Computed values

Q: What does HSE06-D3(BJ)//r2SCAN+rVV10 give for the reaction InCl(g) → InCl* (adsorption of a growth species) on bare GaP (110) surface (simulation cell of area 1.25 nm²) (remark: not checked against measurements)?
A: The adsorption energy (negative if bound) is -1.38 eV.

Q: What does HSE06-D3(BJ)//r2SCAN+rVV10 give for the reaction AlCH3(g) → AlCH3* (adsorption of a growth species) on bare GaN(10-10) (surface supercell of 1.32 nm²) (remark: not checked against measurements)?
A: The adsorption energy (negative if bound) is -3.37 eV.

Q: What does ωB97M-V//r2SCAN+rVV10 give for AlCl3 on the pristine bixbyite In2O3 (111) surface (undissociated, 0.56 molecules/nm²) (remark: not checked against measurements)?
A: The adsorption energy (against half a free Al2Cl6 molecule) is -2.76 eV.

Q: What does rev-vdW-DF2//r2SCAN+rVV10 give for the reaction InCH3(g) → InCH3* (adsorption of a growth species) on clean Si(001)-(2×1) surface (surface supercell of 2.36 nm²) (remark: not checked against measurements)?
A: The adsorption energy (negative if bound) is -1.96 eV.

Task: estimate the HSE06-D3//r2SCAN+rVV10 result for trimethylaluminum (TMA) adsorbed on clean In0.5Ga0.5As(110) (undissociated, 0.69 molecules/nm²) (remark: the same calculation in r2SCAN+rVV10 missed its lab check; the alloy is an ordered stand-in).
Answer: adsorption energy (against half a free Al2Me6 molecule) -0.94 eV

Q: What does HSE06-D3(BJ) on r2SCAN+rVV10 geometries give for a single CH4 molecule on freestanding graphene with a pore formed by removing one six-carbon ring and substituting N for the 6 edge atoms (remark: r2SCAN+rVV10 missed its lab check on the few such cases measured; the molecule can also react with the sheet)?
A: The adsorption energy (in its physisorption well, negative if bound) is -0.184 eV.

Q: What does RPBE-D3(0) on rev-vdW-DF2 geometries give for a single He atom on a pristine freestanding 1H-TaS2 monolayer (remark: r2SCAN+rVV10 missed its lab check on the few such cases measured)?
A: The adsorption energy (in its physisorption well, negative if bound) is -0.030 eV and the energy relative to the free gas (in its well within the opening) is 2.59 eV.

Q: What does rev-vdW-DF2 give for the sulfur atom adsorbed on the (110) surface of molybdenum (lowest-energy site at a coverage of 1.8 S/nm²) (remark: this method missed its lab check on pure metals)?
A: The adsorption energy (S taken from gaseous H2S minus H2, negative if exothermic) is -3.10 eV.

Q: What does ωB97M-V//r2SCAN+rVV10 give for AlMe3 adsorbed on chlorinated monoclinic HfO2(-111), with 2.3 terminal Cl and 6.9 bridging Cl per nm² (coverage 0.76 per nm², intact) (remark: not checked against measurements)?
A: The adsorption energy (against half a free Al2Me6 molecule) is -0.17 eV.

Task: estimate the rev-vdW-DF2//r2SCAN+rVV10 result for AlMe3 adsorbed on InP(100)-(2×2), ending in P dimers with one H each (undissociated, 0.72 molecules/nm²) (remark: not checked against measurements; at best metastable, as a reacted form is lower in r2SCAN+rVV10).
Answer: adsorption energy (against half a free Al2Me6 molecule) -0.53 eV

Task: estimate the HSE06-D3//r2SCAN+rVV10 result for AlCl3 on NH2/H-terminated AlN(10-10), one NH2 per top Al and one H per top N (undissociated, 1.08 molecules/nm²) (remark: not checked against measurements).
Answer: adsorption energy (against half a free Al2Cl6 molecule) -1.96 eV

Task: estimate the rev-vdW-DF2//r2SCAN+rVV10 result for AlMe2Cl adsorbed on Ge(100)-(2×1), with one SH and one H on each dimer, and every SH on the same side of the row (coverage 0.78 per nm², intact) (remark: not checked against measurements).
Answer: adsorption energy (against half a free [AlMe2Cl]2 molecule) -0.29 eV

Task: estimate the r2SCAN+rVV10 result for AlMe3 adsorbed on α-cristobalite SiO2(101) with 4.9 OCH3 per nm² (coverage 0.61 per nm², intact) (remark: not checked against measurements; at best metastable, as a reacted form is lower in r2SCAN+rVV10).
Answer: adsorption energy (against half a free Al2Me6 molecule) -0.50 eV

Q: What does rev-vdW-DF2 give for AlCl3 adsorbed on bare Cu(100) (coverage 0.99 per nm², intact) (remark: the same calculation in r2SCAN+rVV10 missed its lab check)?
A: The adsorption energy (against half a free Al2Cl6 molecule) is -0.89 eV.

Task: estimate the rev-vdW-DF2//r2SCAN+rVV10 result for AlMe3 adsorbed on chlorinated α-Al2O3(0001), with 5.1 terminal Cl and 5.1 bridging OH per nm² (undissociated, 0.73 molecules/nm²) (remark: not checked against measurements; at best metastable, as a reacted form is lower in r2SCAN+rVV10).
Answer: adsorption energy (against half a free Al2Me6 molecule) 0.01 eV

Task: estimate the r2SCAN+rVV10 on rescaled rev-vdW-DF2 geometries result for atomic C on the Si-terminated NbSi2(10-12) surface (1.0 C atoms/nm², most stable site) (remark: the same calculation in rev-vdW-DF2 missed its lab check on pure metals).
Answer: adsorption energy (C taken from gaseous CH4 minus 2 H2, negative if exothermic) 1.97 eV